With r2SCAN meta-GGA, we obtain for Ge$_6$SSe$_4$Te (P3m1, no. 156) (remark: doubtful: it relaxed to a cell whose proportions differ from the given one's by over 8%) a formation energy from the elements of -0.14 eV/atom.
With DFT (PBEsol), we obtain for La2TaNb3Ir4 (C222) a formation energy from the elements of -0.50 eV/atom.
Calculations on ZrTa$_2$Si$_2$C$_5$ (P3m1, no. 156) with OFR2 yield a formation energy from the elements of -0.07 eV/atom.
With optB88-vdW, we obtain for Ti$_3$Te (Cmcm, no. 63) (remark: doubtful: it includes the strain energy of another functional's geometry) a formation energy from the elements of -0.28 eV/atom.
With PET-OMAD-S (machine-learned potential), we obtain for Al$_2$YSc$_2$N$_5$ (R3m, no. 160) a formation energy from the elements of -1.63 eV/atom.
Calculations on BaZn2AgSi (I4mm) with r2SCAN meta-GGA yield a formation energy from the elements of -0.27 eV/atom.
Calculations on InAlPSb (Cm, no. 8) with OFR2 yield a formation energy from the elements of -0.31 eV/atom.
Calculations on AgIn2AsSe2 (I-4m2) with optB88-vdW yield a formation energy from the elements of -0.33 eV/atom.
With optB88-vdW, we obtain for Ti2FeIr2PtAl2 (P-4m2) (remark: doubtful: it includes the strain energy of another functional's geometry) a formation energy from the elements of -0.90 eV/atom.
Calculations on Li3PS4 (P-43m) with DFT (PBEsol) yield a formation energy from the elements of -0.91 eV/atom.
With r2SCAN+SOC, we obtain for Ge$_6$S$_5$Se (P$\bar{3}$m1, no. 164) a formation energy from the elements of -0.15 eV/atom.
Calculations on TiZnSc$_2$O$_6$ (R$\bar{3}$, no. 148) with MS-B86bl yield a formation energy from the elements of -2.79 eV/atom.
Calculations on VP$_4$ (vanadium tetraphosphide) (C2/c, no. 15) with DFT-LDA (remark: doubtful: it includes the strain energy of another functional's geometry) yield a formation energy from the elements of -0.44 eV/atom.
Calculations on Cd2Zn2STe3 (Pm) with r2SCAN meta-GGA yield a formation energy from the elements of -0.56 eV/atom.
With DFT (PBEsol), we obtain for Ga$_2$InP$_2$Sb (Cm, no. 8) a formation energy from the elements of -0.23 eV/atom.
With DFT (PBEsol), we obtain for AlCdSbS (R3m, no. 160) a formation energy from the elements of -0.43 eV/atom.
Calculations on Rh5Au (P4/mmm) with r2SCAN meta-GGA yield a formation energy from the elements of 0.07 eV/atom.
With r2SCAN+rVV10, we obtain for WHgZnO$_4$ (Cc, no. 9) a formation energy from the elements of -1.75 eV/atom.
Calculations on FeIrSrB$_2$ (I$\bar{4}$m2, no. 119) with DFT (PBEsol) yield a formation energy from the elements of -0.37 eV/atom.
With SevenNet-l3i5 (machine-learned potential), we obtain for NbTaSi (Fmmm, no. 69) a formation energy from the elements of -0.57 eV/atom.
Calculations on BaAl2S4 (Ama2) with MACE-MPA-0 (machine-learned potential) yield a formation energy from the elements of -1.43 eV/atom.
Calculations on Mo$_3$N (P$\bar{6}$m2, no. 187) with HSE06 hybrid DFT yield a formation energy from the elements of 0.01 eV/atom.
Calculations on In$_2$CdAg$_3$Pd$_3$Pt$_3$ (Cmm2, no. 35) with HSE06 hybrid DFT yield a formation energy from the elements of -0.40 eV/atom.
Calculations on RuW$_3$ (Pm$\bar{3}$m, no. 221) with RPA@r2SCAN yield a formation energy from the elements of 0.30 eV/atom.
With r2SCAN meta-GGA, we obtain for Zn$_2$CuNiAg$_2$Ti$_2$ (P$\bar{4}$m2, no. 115) a formation energy from the elements of -0.07 eV/atom.
Calculations on WTaGe (P4/nmm, no. 129) with r2SCAN meta-GGA yield a formation energy from the elements of -0.04 eV/atom.
Calculations on NiZr$_2$Y (P4mm, no. 99) with r2SCAN meta-GGA yield a formation energy from the elements of -0.15 eV/atom.
With DFT (PBEsol), we obtain for AlInBSb$_3$ (Cm, no. 8) a formation energy from the elements of 0.18 eV/atom.
With DFT (PBEsol), we obtain for InCu$_4$Au (P3m1, no. 156) a formation energy from the elements of 0.17 eV/atom.
With DFT (PBEsol), we obtain for AgBr3 (R-3m) a formation energy from the elements of -0.31 eV/atom.
With HSE06 hybrid DFT, we obtain for RhRuSr$_2$Ge$_2$ (P$\bar{4}$m2, no. 115) (remark: doubtful: it includes the strain energy of another functional's geometry) a formation energy from the elements of -0.69 eV/atom.
Calculations on Cs2SrOsO6 (Fm-3m) with DFT-LDA yield a formation energy from the elements of -2.03 eV/atom.